Simulation summary

Pd-Cu-Au compound PdCu$_{4}$Au$_{2}$ (space group #115) by optPBE-vdW (remark: doubtful: it includes the strain energy of another functional's geometry) => alloy formation enthalpy from the P4/mmm parent compounds PdAu$_{6}$ and PdCu$_{6}$ -47.97 meV/atom